When B_Si in sinoite (disilicon dinitride oxide) (charge +1, C1 symmetry) is calculated with r²SCAN, the d(B–O) at the defect is 1.440 Å and the net spin magnetic moment is 2 Bohr magnetons.